r²SCAN+SOC gives Mg4AuAg2 (R-3m) a mean density of states in a window of roughly ±0.2 eV centred on EF of 0.250 states/eV per atom.
r2SCAN gives L12 Pt₃Zr (under biaxial strain of +0.75% in the (001) plane) a mean density of states in a window of roughly ±0.2 eV centred on EF of 0.149 states/eV per atom, an E_strained − E_unstrained of 1.994 meV/atom and an average of the two in-plane principal stresses (tension taken as positive) of 2.584 GPa.
r²SCAN+rVV10 predicts that NbCo2B4 (Immm) has a mean density of states in a window of roughly ±0.2 eV centred on EF of 0.249 states/eV per atom.
vdW-DF3-opt2 gives intermetallic Ca₄Pt (No. 221) a mean density of states in a window of roughly ±0.2 eV centred on EF of 0.661 states/eV per atom.
r2SCAN predicts that MnP-type PtGe (Pnma) (+1.5% biaxial strain in the (001) plane) has a mean density of states in a window of roughly ±0.2 eV centred on EF of 0.227 states/eV per atom, an E_strained − E_unstrained of 5.120 meV/atom and an average of the two in-plane principal stresses (tension taken as positive) of 3.377 GPa.
optB86b-vdW predicts that intermetallic LaY₄Cu (No. 123) has a mean density of states in a window of roughly ±0.2 eV centred on EF of 1.563 states/eV per atom.
PBEsol+SOC gives intermetallic WAl₅ (No. 155) a mean density of states in a window of roughly ±0.2 eV centred on EF of 0.264 states/eV per atom.
MS-B86bl predicts that Sn₂TaS₂Se₄ (No. 156) has a mean density of states in a window of roughly ±0.2 eV centred on EF of 0.290 states/eV per atom.
SOGGA predicts that TiHf₃CN₃ (No. 221) has a mean density of states in a window of roughly ±0.2 eV centred on EF of 0.346 states/eV per atom.
OFR2 gives Al₂GaInN₃Sb (No. 6) a mean density of states in a window of roughly ±0.2 eV centred on EF of 0.187 states/eV per atom.
LAK gives intermetallic Ta₂Pb (No. 63) a mean density of states in a window of roughly ±0.2 eV centred on EF of 0.413 states/eV per atom.
HSE06 predicts that intermetallic TiNbWAl (No. 99) has a mean density of states in a window of roughly ±0.2 eV centred on EF of 0.386 states/eV per atom, a mean magnitude of the group velocity on the Fermi surface of 3.041 10⁵ m/s, a GH of 74.19 GPa, a Young's modulus (Voigt–Reuss–Hill average) of 195.1 GPa, an elastic stiffness coefficient c11 of 284.8 GPa and an elastic stiffness coefficient c12 of 144.1 GPa.
AM05 gives intermetallic FeRh₂In (No. 123) a mean density of states in a window of roughly ±0.2 eV centred on EF of 1.001 states/eV per atom, a mean magnitude of the group velocity on the Fermi surface of 2.056 10⁵ m/s, an electron spin polarization in an energy window around EF of -70.59 % and a largest on-site spin moment of 3.186 μ_B.
LDA gives NiN (F-43m) a mean density of states in a window of roughly ±0.2 eV centred on EF of 0.855 states/eV per atom and a mean magnitude of the group velocity on the Fermi surface of 5.055 10⁵ m/s.
r2SCAN predicts that ordered RhCd₀.₅Hg₁.₅ (No. 65) (uniaxial strain ε = +1.5% along [010]) has a mean density of states in a window of roughly ±0.2 eV centred on EF of 0.354 states/eV per atom, an E_strained − E_unstrained of 0.924 meV/atom and a σ (uniaxial, tension positive) of 1.156 GPa.
LDA gives intermetallic Ti₂PtAl₃ (No. 166) a mean density of states in a window of roughly ±0.2 eV centred on EF of 0.980 states/eV per atom.
r2SCAN gives ordered Ba₀.₅Sr₀.₅CoGaSn₂ (No. 38) a mean density of states in a window of roughly ±0.2 eV centred on EF of 0.622 states/eV per atom.
HSE06 gives the manganese ruthenium silicide Mn₂RuSi (No. 216) a mean density of states in a window of roughly ±0.2 eV centred on EF of 0.188 states/eV per atom, an electron spin polarization in an energy window around EF of 85.54 % and a largest on-site spin moment of 4.112 μ_B.
AM05 predicts that BaSbAs (No. 156) has a mean density of states in a window of roughly ±0.2 eV centred on EF of 0.206 states/eV per atom.
r²SCAN+SOC gives VPt3 (Pm-3m) (+2% uniaxial strain along [111]) a mean density of states in a window of roughly ±0.2 eV centred on EF of 0.933 states/eV per atom, a largest on-site spin moment of 1.687 μ_B and a largest orbital moment magnitude on any atom of 0.047 μ_B. In experiments on unstrained VPt3 (phase not stated), the ordered moment is 1 μB (for V, 1.7 K, atomically ordered).
HSE06 predicts that the calcium silver indium silicide CaAgInSi₂ (No. 119) (remark: doubtful) has a mean density of states in a window of roughly ±0.2 eV centred on EF of 0.218 states/eV per atom.
r²SCAN+SOC gives intermetallic TiNbMoCu (No. 216) (under biaxial strain of +1% in the (001) plane) a mean density of states in a window of roughly ±0.2 eV centred on EF of 0.948 states/eV per atom, a mean magnitude of the group velocity on the Fermi surface of 3.421 10⁵ m/s, an E_strained − E_unstrained of 1.721 meV/atom and an average of the two in-plane principal stresses (tension taken as positive) of 1.846 GPa.
LDA predicts that Pd2AgGa (P4/mmm) has a mean density of states in a window of roughly ±0.2 eV centred on EF of 0.289 states/eV per atom and a mean magnitude of the group velocity on the Fermi surface of 8.728 10⁵ m/s.
optB86b-vdW predicts that ScInSb2Te6 (R3m) has a mean density of states in a window of roughly ±0.2 eV centred on EF of 0.224 states/eV per atom.